Computed values

ordered Mg0.75Zn0.25O in No. 221
functional: r²SCAN
remark: doubtful: it includes the strain energy of another functional's geometry
formation enthalpy: -2.61 eV/atom

T-La2CuO4 in I4/mmm
functional: LDA
remark: doubtful: it includes the strain energy of another functional's geometry
formation enthalpy: -2.96 eV/atom

Sn2WMoS8 in No. 25
functional: rev-vdW-DF2
remark: doubtful: it includes the strain energy of another functional's geometry
formation enthalpy: -0.46 eV/atom

BaPbHf2O6 in No. 123
functional: GGA-PBE
remark: doubtful: it includes the strain energy of another functional's geometry
formation enthalpy: -3.02 eV/atom

SnSi4C5 in P3m1
functional: PET-OMAD-S (machine-learned potential)
formation enthalpy: 0.04 eV/atom

WMoS3O in No. 1
functional: LDA
remark: doubtful: it includes the strain energy of another functional's geometry
formation enthalpy: -1.03 eV/atom

Hf2SiGeO8 in No. 82
functional: GGA-PBEsol
remark: doubtful
formation enthalpy: -3.00 eV/atom

Sr2HfSnO6 in No. 83
functional: LDA
remark: doubtful: it includes the strain energy of another functional's geometry
formation enthalpy: -3.23 eV/atom